Relaxed structures from a DFT study of randomly placed In atoms on Al sites in Al3Sc (Pm-3m); 5.8 per 100 lattice sites, or 8% of the Al sites

They can include metastable forms, forms that only their symmetry keeps from distorting, and reference structures, such as a clean host or a free molecule. Many lattices were held, and may come from another functional. Learned potentials proposed many of the starting structures, and made any amorphous part.

A periodic cell (144 Al, 12 In and 52 Sc atoms), relaxed in PBEsol with the lattice free:
208
Lattice="0.0017 8.2131 -12.3224 0.0004 12.3222 8.2167 16.3984 0.0015 -0.0012" pbc="T T T"
Sc 4.106 8.213 -12.313
Sc 8.205 8.193 -12.289
Sc 12.296 8.218 -12.311
Al 2.044 8.191 -10.259
Al 6.159 8.155 -10.278
Al 10.259 8.217 -10.266
Al 14.342 8.236 -10.266
Al 4.037 10.255 -10.273
Al 8.264 10.268 -10.284
Al 12.306 10.278 -10.265
Al 16.392 10.262 -10.264
Al 10.232 6.157 -8.264
Al 14.365 6.181 -8.253
Al 6.166 6.174 -8.199
Sc 4.076 8.191 -8.209
Sc 8.235 8.197 -8.216
Sc 12.295 8.246 -8.236
Sc 16.395 8.225 -8.211
Al 2.046 10.26 -8.217
In 6.153 10.267 -8.227
Al 10.253 10.275 -8.216
Al 14.349 10.272 -8.221
Sc 0.004 12.308 -8.223
Sc 4.077 12.339 -8.215
Sc 8.227 12.339 -8.216
Sc 12.297 12.315 -8.214
Al 6.155 14.353 -8.159
Al 10.244 14.359 -8.211
Al 2.036 6.196 -8.146
Al 2.039 4.119 -6.162
Al 6.168 4.124 -6.163
Al 4.1 6.176 -6.156
Al 8.237 6.169 -6.172
In 12.304 6.164 -6.164
Al 16.36 6.173 -6.159
Al 2.038 8.224 -6.156
Al 10.235 8.261 -6.159
Al 14.371 8.273 -6.162
Al 0.01 10.267 -6.162
Al 12.294 10.266 -6.161
Al 2.055 12.297 -6.174
Al 10.242 12.303 -6.157
Al 14.349 12.278 -6.186
Al 0.075 14.332 -6.196
Al 12.207 14.33 -6.172
Al 4.097 14.37 -6.159
Al 8.221 14.373 -6.157
Al 2.056 16.432 -6.16
Al 6.162 16.433 -6.17
In 14.343 16.421 -6.16
Al 6.158 8.181 -6.143
Al 4.057 10.257 -6.144
Al 8.238 10.271 -6.136
Al 6.156 12.354 -6.135
Al 10.242 16.425 -6.141
Sc 4.097 4.107 -4.169
Sc 8.227 4.135 -4.156
Al 2.037 6.195 -4.162
Al 6.157 6.196 -4.154
Al 2.035 14.342 -4.183
Al 6.185 14.377 -4.159
Sc 4.126 16.452 -4.154
Sc 12.303 4.081 -4.086
Sc 16.374 4.107 -4.133
Al 10.241 6.172 -4.077
Al 14.368 6.164 -4.062
Sc 4.098 8.223 -4.111
Sc 8.209 8.215 -4.111
Sc 12.305 8.247 -4.085
Sc 16.39 8.22 -4.108
Al 2.047 10.252 -4.102
Al 6.155 10.26 -4.127
Al 10.246 10.266 -4.095
Al 14.353 10.274 -4.104
Sc 0.03 12.285 -4.107
Sc 4.1 12.287 -4.133
Sc 8.202 12.318 -4.109
Sc 12.27 12.287 -4.102
In 14.346 14.335 -4.06
Al 10.236 14.368 -4.098
Sc 8.2 16.428 -4.107
Sc 12.249 16.45 -4.074
Sc 0.03 16.457 -4.108
Al 2.07 18.531 -4.146
Al 6.159 18.48 -4.12
Al 10.235 18.486 -4.081
Al 14.342 18.521 -4.07
Al 4.12 1.996 -2.053
In 8.227 2.036 -2.051
Al 16.354 2.036 -2.051
In 2.051 4.104 -2.057
In 6.124 4.132 -2.06
Al 4.08 6.229 -2.064
Al 8.247 6.189 -2.056
Al 12.314 6.161 -2.063
Al 2.035 8.208 -2.062
Al 6.156 8.215 -2.061
Al 10.259 8.214 -2.064
Al 0.002 10.251 -2.053
Al 4.101 10.263 -2.065
Al 8.198 10.259 -2.074
Al 2.034 12.273 -2.051
Al 6.186 12.264 -2.068
Al 10.231 12.324 -2.06
In 4.144 14.35 -2.051
Al 8.176 14.372 -2.053
Al 6.181 16.478 -2.051
Al 8.2 18.479 -2.05
Al 12.283 2.06 -2.039
Al 14.351 4.1 -2.049
Al 10.278 4.155 -2.05
Al 16.358 6.187 -2.049
Al 14.351 8.225 -2.05
Al 12.3 10.267 -2.046
Al 14.352 12.254 -2.022
Al 0.034 14.341 -2.017
Al 12.233 14.372 -2.035
Al 10.228 16.424 -2.049
In 2.048 16.477 -2.036
Al 14.354 16.484 -2.034
Al 4.155 18.508 -2.048
Al 12.294 18.496 -2.044
Al 16.355 18.534 -2.049
Al 6.156 10.281 -0.051
Al 10.218 10.272 -0.076
Sc 16.396 0.011 0.005
Al 2.039 2.022 0.047
Al 10.29 2.059 0.049
Al 14.34 2.059 0.009
Sc 8.225 4.133 0.045
Sc 12.304 4.111 -0.003
Sc 16.377 4.104 0.023
Al 14.348 6.149 -0.01
Al 2.04 6.185 0.045
Al 6.15 6.181 0
Al 10.264 6.159 -0.005
Sc 0.004 8.207 0.003
Sc 4.073 8.221 -0.024
Sc 8.228 8.214 -0.027
Sc 12.299 8.186 -0.028
Al 2.048 10.26 -0.016
Al 14.378 10.258 -0.016
Sc 0.007 12.314 0
Sc 4.106 12.287 0.019
Sc 8.197 12.317 -0.008
Sc 12.291 12.348 -0.034
Al 10.23 14.377 -0.009
Al 14.349 14.381 -0.042
Sc 8.197 16.434 0
Sc 12.297 16.409 -0.031
Sc 16.375 16.44 0.027
Al 6.13 2.031 0.123
Sc 4.093 4.108 0.054
Al 2.034 14.348 0.092
Al 6.186 14.37 0.056
Sc 4.131 16.459 0.054
Al 6.152 4.183 2.043
Al 12.295 6.149 2.045
Al 14.371 8.119 2.027
Al 10.217 8.16 2.046
Al 0.049 10.267 2.02
Al 8.271 10.288 2.042
In 12.245 10.273 2.021
Al 6.155 12.279 2.044
Al 10.221 12.386 2.037
Al 14.369 12.427 2.014
Al 4.108 14.364 2.038
Al 8.196 14.373 2.049
Al 12.3 14.385 2.036
Al 10.233 16.388 2.035
Al 2.032 4.099 2.059
Al 10.27 4.112 2.06
Al 14.342 4.106 2.052
Al 0.006 6.144 2.053
Al 4.052 6.148 2.064
Al 8.245 6.142 2.063
Al 2.059 8.218 2.055
In 6.153 8.227 2.066
Al 4.051 10.285 2.058
Al 2.05 12.31 2.053
Al 16.396 14.38 2.052
Al 14.361 16.377 2.051
Al 6.134 14.343 4.009
Al 2.056 14.356 4.049
Al 14.348 6.12 4.074
Al 2.054 6.153 4.103
Sc 0.051 8.191 4.084
Sc 4.074 8.216 4.139
Sc 8.229 8.216 4.138
Sc 12.246 8.165 4.107
Al 2.052 10.278 4.114
In 14.369 10.306 4.087
Sc 4.102 12.321 4.098
Sc 8.206 12.297 4.081
Sc 0.027 12.355 4.106
Sc 12.269 12.376 4.127
Al 10.27 14.386 4.061
Al 14.345 14.376 4.12
Al 6.152 10.291 4.155
Al 10.224 10.268 4.159
Al 0.092 10.312 6.185
Al 4.095 10.281 6.157
Al 8.2 10.273 6.177
Al 12.214 10.293 6.194
Al 6.13 12.291 6.169
Al 10.266 12.285 6.178
Al 2.06 12.359 6.159
Al 14.339 12.361 6.199

A periodic cell (144 Al, 12 In and 52 Sc atoms), relaxed in PBEsol with the lattice free:
208
Lattice="-12.3168 -8.2091 -4.1178 -8.2082 4.1173 12.3189 -4.1155 12.3147 -8.208" pbc="T T T"
Al -14.389 4.103 -10.271
Al -12.324 6.142 -10.261
Al -10.248 8.216 -10.247
Al -14.38 6.118 -8.258
Al -14.386 -2.037 -8.184
Al -14.399 2.056 -8.216
Sc -16.419 4.124 -8.216
Sc -12.333 4.103 -8.221
Al -10.254 6.148 -8.215
Sc -12.276 8.181 -8.233
Sc -8.208 8.204 -8.208
Al -6.154 10.256 -8.182
Sc -4.117 12.31 -8.204
Al -12.411 -2.072 -6.185
Al -14.385 0.013 -6.16
In -10.286 0.04 -6.204
Al -12.397 2.093 -6.174
Al -14.384 4.134 -6.16
Al -10.266 4.083 -6.178
Al -16.495 6.12 -6.162
Al -12.261 6.118 -6.163
Al -8.217 6.155 -6.172
In -14.375 8.16 -6.152
Al -6.17 8.166 -6.184
Al -8.258 10.253 -6.167
Al -4.066 10.254 -6.18
Al -6.163 12.351 -6.17
Al -16.386 2.056 -6.135
Al -18.501 4.134 -6.133
Al -10.261 8.19 -6.15
Al -6.124 2.094 -4.193
Sc -12.354 -4.132 -4.113
In -10.284 -2.071 -4.054
Al -14.394 -2.048 -4.12
Sc -16.425 0.008 -4.112
Sc -12.378 0.036 -4.091
Sc -8.187 0.012 -4.136
Al -18.485 2.049 -4.136
Al -14.388 2.074 -4.098
Al -10.307 2.106 -4.123
Sc -16.433 4.107 -4.111
Sc -12.326 4.113 -4.111
Sc -8.209 4.141 -4.136
Sc -4.127 4.112 -4.087
Al -18.499 6.139 -4.096
Al -14.369 6.121 -4.059
Al -10.269 6.151 -4.106
Al -6.164 6.167 -4.103
Sc -16.463 8.18 -4.115
Sc -12.288 8.206 -4.082
Sc -8.239 8.178 -4.098
Sc -4.09 8.185 -4.1
Al -10.252 10.259 -4.089
In -6.168 10.254 -4.095
Sc -8.246 12.337 -4.097
Al -12.341 -6.171 -2.065
Al -14.399 -4.114 -2.066
Al -16.422 -2.042 -2.06
Al -12.453 -2.049 -2.056
Al -18.472 0.017 -2.072
Al -14.399 0.025 -2.054
Al -10.307 0.083 -2.059
Al -16.436 2.059 -2.066
Al -18.486 4.058 -2.09
Al -14.372 4.104 -2.053
Al -2.062 4.095 -2.053
Al -20.593 6.15 -2.086
Al -16.38 6.15 -2.076
Al -18.498 8.144 -2.084
Al -14.342 8.194 -2.058
In -16.477 10.255 -2.058
Al -8.232 14.364 -2.05
Al -10.277 -4.212 -2.048
Al -8.143 -2.074 -2.048
In -6.105 -0.008 -2.043
Al -12.324 2.085 -2.05
In -8.228 2.11 -2.045
Al -4.067 2.088 -2.046
Al -10.304 4.174 -2.045
Al -6.13 4.164 -2.043
Al -12.325 6.163 -2.045
Al -8.216 6.156 -2.043
Al -4.103 6.164 -2.04
Al -10.264 8.197 -2.037
Al -6.164 8.158 -2.018
Al -12.277 10.243 -2.047
Al -8.27 10.256 -2.015
Al -10.277 12.319 -2.047
In -10.28 -2.033 -0.05
Al -14.39 -6.17 -0.01
Sc -16.424 -4.101 -0.009
Sc -12.378 -4.136 -0.029
Al -14.399 -2.044 0
Sc -16.432 0.016 -0.014
Sc -12.354 0.041 -0.006
Sc -4.073 0.003 0.035
Al -18.478 2.063 -0.018
Al -14.38 2.069 -0.014
Al -2.057 2.052 -0.006
Sc -20.562 4.084 -0.012
Sc -16.404 4.09 -0.006
Sc -12.328 4.12 0.001
Sc -8.208 4.148 0.03
Sc -4.102 4.115 0.006
In -18.485 6.142 0.014
Al -22.591 6.156 -0.01
Al -14.368 6.161 -0.007
Al -10.27 6.172 0.012
Al -6.152 6.168 0.017
Sc -20.562 8.213 0.02
Sc -16.396 8.211 0.023
Sc -12.319 8.214 0.004
Sc -8.217 8.208 0.007
Al -10.27 10.261 0.013
Sc -12.296 12.324 0.026
Sc -8.229 12.315 0.003
Al -10.279 14.371 -0.004
Al -6.138 -2.082 0.054
Sc -8.204 0.018 0.052
Al -10.299 2.079 0.057
Al -6.123 2.099 0.095
Al -18.476 10.261 0.104
Al -14.339 10.251 0.082
Al -14.387 -4.122 2.034
Al -16.441 -2.044 2.029
Al -18.484 0.01 2.026
Al -14.395 0.03 2.024
Al -20.491 2.076 2.036
Al -16.43 2.065 2.031
Al -12.331 2.083 2.042
Al -22.597 4.087 2.037
Al -14.362 4.118 2.042
Al -10.267 4.128 2.044
Al -12.322 6.167 2.044
Al -10.265 8.217 2.049
Al -8.213 10.263 2.041
Al -12.402 -2.027 2.052
Al -8.114 -2.036 2.08
Al -10.266 0.046 2.076
Al -6.137 0.016 2.061
Al -8.206 2.08 2.058
Al -4.098 2.065 2.066
Al -18.479 4.066 2.073
Al -6.151 4.133 2.069
Al -20.604 6.159 2.072
Al -16.368 6.163 2.075
Al -8.203 6.175 2.054
Al -14.362 8.212 2.058
Al -18.477 8.257 2.085
Al -16.409 10.273 2.069
Al -12.311 10.269 2.057
Al -14.356 12.327 2.067
Al -10.273 12.321 2.052
Al -12.327 14.374 2.065
Al -18.497 -2.049 4.049
Al -14.392 -2.044 3.991
Al -10.231 -2.043 4.05
Sc -12.339 0.037 4.046
Al -10.258 2.109 4.05
Al -18.485 6.201 4.026
Sc -16.429 -4.127 4.067
Sc -20.511 0.006 4.114
Sc -16.428 0.034 4.063
Sc -8.173 0.013 4.076
Al -18.48 2.038 4.062
Al -14.367 2.079 4.072
Al -6.155 2.071 4.099
Sc -20.571 4.117 4.072
Sc -16.398 4.119 4.074
Sc -12.315 4.123 4.095
Sc -8.204 4.123 4.099
Al -10.26 6.143 4.053
Al -14.358 6.171 4.104
Al -6.153 6.169 4.1
Sc -16.416 8.221 4.101
Sc -12.332 8.221 4.076
Sc -8.188 8.219 4.075
Al -14.37 10.271 4.089
Al -10.271 10.287 4.054
Sc -12.316 12.322 4.107
Al -18.509 -4.138 6.145
In -16.406 -2.044 6.145
Al -18.501 0.022 6.129
Al -14.355 0.095 6.134
Al -16.353 2.045 6.114
Al -12.344 2.103 6.14
Al -14.364 4.119 6.139
Al -10.249 4.121 6.146
Al -6.15 4.113 6.149
Al -12.341 6.146 6.14
Al -8.167 6.14 6.147
Al -16.374 6.211 6.14
Al -14.358 8.245 6.142
Al -20.515 -2.051 6.152
In -10.234 0.051 6.154
Al -8.154 2.101 6.151
In -10.263 8.214 6.156
Al -12.364 10.293 6.154
Al -18.508 -2.048 8.239
Sc -16.388 0.009 8.234
Al -14.348 2.049 8.165
Sc -12.282 4.121 8.182
Sc -8.207 4.116 8.212
Sc -12.323 0.034 8.256
Al -10.244 2.099 8.259
Al -10.252 6.143 8.258
Al -12.242 2.042 10.285
Al -10.254 4.121 10.282

A periodic cell (144 Al, 12 In and 52 Sc atoms), relaxed in PBEsol with the lattice free:
208
Lattice="-4.1057 12.3121 0.0004 -0.0001 -0.0005 -16.4327 -16.4261 -4.1051 -0.0002" pbc="T T T"
Al -14.37 -2.055 -16.428
Sc -16.425 0.003 -16.43
Sc -8.212 -0.001 -16.427
Sc -4.118 -0.005 -16.43
Al -14.357 2.032 -16.397
Al -10.251 2.048 -16.426
Al -6.197 2.06 -16.386
Al -2.038 2.059 -16.4
Sc -16.424 4.108 -16.38
Sc -12.282 4.104 -16.408
Sc -8.217 4.107 -16.427
Sc -4.12 4.126 -16.408
Al -2.062 6.137 -16.37
Al -18.488 6.176 -16.398
Al -14.358 6.186 -16.382
Al -10.259 6.153 -16.428
Al -6.174 6.15 -16.426
Sc -16.417 8.207 -16.43
Sc -4.138 8.203 -16.409
Al -16.472 -2.052 -14.421
Al -12.251 -2.053 -14.422
Al -10.249 0.005 -14.393
Al -6.195 0.041 -14.373
Al -2.043 0.031 -14.391
Al -14.36 0.051 -14.424
Al -16.429 2.06 -14.383
Al -12.289 2.059 -14.394
Al -8.223 2.061 -14.374
Al -4.121 2.052 -14.388
Al -18.494 4.117 -14.385
Al -14.354 4.104 -14.388
Al -10.253 4.114 -14.376
Al -6.17 4.111 -14.37
Al -2.069 4.104 -14.386
Al -4.127 6.15 -14.371
Al -16.415 6.157 -14.389
Al -12.312 6.152 -14.377
Al -8.213 6.153 -14.374
Al -6.15 8.147 -14.369
Al -18.48 8.151 -14.42
Al -14.352 8.21 -14.386
Al -10.295 8.152 -14.377
In -8.229 10.244 -14.371
Al -4.139 10.249 -14.389
Al -12.297 10.255 -14.387
In -14.36 -2.059 -12.411
Al -10.233 -2.054 -12.386
Sc -16.449 0.026 -12.381
Sc -12.282 0.048 -12.36
Al -14.341 2.064 -12.383
Al -2.083 2.05 -12.381
Sc -16.42 4.135 -12.367
Al -2.086 6.173 -12.393
Sc -16.39 8.152 -12.358
Sc -4.132 12.264 -12.358
Sc -8.218 0 -12.334
Sc -4.113 0.021 -12.314
Al -10.252 2.065 -12.338
Al -6.167 2.051 -12.332
Sc -12.31 4.099 -12.34
Sc -8.214 4.106 -12.328
Sc -4.113 4.096 -12.332
Al -14.351 6.146 -12.343
Al -10.276 6.148 -12.331
Al -6.159 6.149 -12.3
Al -18.483 6.15 -12.348
Sc -12.318 8.206 -12.327
Sc -8.223 8.179 -12.301
Sc -4.11 8.215 -12.335
Al -10.304 10.259 -12.273
Al -6.15 10.252 -12.294
In -16.446 -2.063 -10.261
In -12.275 -2.064 -10.261
Al -8.248 -2.049 -10.278
Al -2.088 -0.052 -10.268
Al -6.172 0.006 -10.285
Al -10.231 0.055 -10.282
Al -8.209 2.049 -10.287
Al -4.099 2.036 -10.279
In -16.446 2.081 -10.281
Al -12.315 2.07 -10.281
Al -6.157 4.049 -10.304
Al -10.274 4.089 -10.29
Al -2.108 4.103 -10.291
Al -18.502 4.173 -10.277
Al -14.337 4.153 -10.279
Al -16.407 6.139 -10.273
Al -12.304 6.146 -10.283
Al -8.268 6.147 -10.307
Al -4.044 6.171 -10.312
Al -18.472 8.07 -10.254
Al -14.34 8.141 -10.28
Al -10.283 8.211 -10.274
Al -6.157 8.259 -10.306
Al -8.231 10.263 -10.285
Al -4.116 10.261 -10.271
Al -14.335 0.087 -10.247
Al -6.163 2.018 -8.267
Al -10.27 6.133 -8.267
In -6.154 6.174 -8.27
Sc -8.223 8.237 -8.25
Al -10.284 10.294 -8.275
Al -14.362 -2.092 -8.175
Al -10.234 -2.053 -8.168
Sc -16.457 0.003 -8.19
Sc -12.283 0.029 -8.213
Sc -8.219 0.002 -8.221
Sc -4.117 -0.01 -8.22
Al -2.083 2.024 -8.165
Al -14.34 2.1 -8.201
Al -10.264 2.056 -8.226
Sc -16.423 4.136 -8.186
Sc -12.305 4.106 -8.213
Sc -8.258 4.078 -8.248
Sc -4.065 4.072 -8.241
Al -14.36 6.148 -8.21
Al -18.471 6.154 -8.186
Al -2.086 6.173 -8.178
Sc -16.411 8.172 -8.191
Sc -12.339 8.206 -8.246
Sc -4.086 8.243 -8.211
Al -6.164 10.255 -8.218
Sc -4.106 12.278 -8.189
Al -16.467 -2.091 -6.154
Al -12.264 -2.083 -6.151
Al -8.257 -2.022 -6.152
Al -6.172 -0.005 -6.167
Al -2.052 -0.027 -6.156
Al -8.275 2.017 -6.163
Al -16.474 2.078 -6.165
Al -12.252 2.081 -6.151
Al -18.483 4.13 -6.153
Al -14.358 4.094 -6.155
Al -10.256 4.123 -6.162
Al -2.054 4.094 -6.156
Al -12.353 6.131 -6.165
Al -16.412 6.167 -6.155
Al -14.357 8.204 -6.157
In -10.284 8.224 -6.159
Al -8.182 10.285 -6.166
Al -4.113 10.265 -6.152
In -14.364 -0.007 -6.142
Al -10.273 -0.001 -6.15
Al -4.067 2.006 -6.149
In -6.161 4.059 -6.148
Al -8.251 6.157 -6.135
Al -4.04 6.185 -6.142
Al -18.471 8.223 -6.146
Al -6.173 8.244 -6.142
Sc -16.42 4.112 -4.152
Sc -16.424 -4.105 -4.101
Al -10.265 -2.056 -4.091
Sc -16.448 -0.006 -4.082
Sc -12.287 -0.006 -4.07
Sc -8.224 -0.007 -4.101
Sc -4.114 -0.031 -4.122
Al -10.257 2.047 -4.089
Al -6.2 2.008 -4.097
Al -2.03 2.042 -4.14
Al -14.359 2.05 -4.099
Sc -12.287 4.104 -4.12
Sc -8.243 4.1 -4.077
Sc -4.082 4.127 -4.103
Al -10.267 6.138 -4.053
Al -2.048 6.142 -4.144
Al -18.48 6.191 -4.149
Al -14.365 6.183 -4.148
Al -6.17 6.182 -4.075
Sc -16.416 8.211 -4.1
Sc -12.342 8.208 -4.076
Sc -8.193 8.217 -4.078
Sc -4.133 8.213 -4.125
Al -10.276 10.282 -4.058
Al -6.159 10.264 -4.099
Al -14.369 -2.081 -4.04
Al -2.033 -0.034 -2.055
In -4.111 2.057 -2.052
In -18.479 4.1 -2.051
Al -6.201 4.144 -2.052
Al -10.263 8.215 -2.054
Al -4.137 10.282 -2.056
Al -16.438 -2.054 -2.041
Al -12.315 -2.06 -2.038
Al -14.363 -0.004 -2.045
Al -10.251 -0.008 -2.039
Al -6.197 -0.044 -2.044
Al -16.41 2.005 -2.042
Al -12.267 2.026 -2.04
Al -8.21 2.046 -2.04
In -14.365 4.12 -2.043
Al -10.266 4.093 -2.036
Al -2.035 4.165 -2.036
Al -4.157 6.134 -2.043
Al -16.431 6.216 -2.05
Al -12.271 6.181 -2.041
Al -8.222 6.157 -2.045
Al -18.484 8.204 -2.041
Al -14.37 8.2 -2.041
Al -6.156 8.208 -2.046
Al -12.336 10.253 -2.046
Al -8.209 10.262 -2.044
Al -10.25 -2.056 -0.001
Sc -12.305 -0.003 -0.002
Sc -0.007 -0.002 -0.001
Sc -12.31 8.203 0
Sc -8.216 8.183 -0.02
Al -10.298 10.25 -0.042
Al -6.143 10.254 -0.037
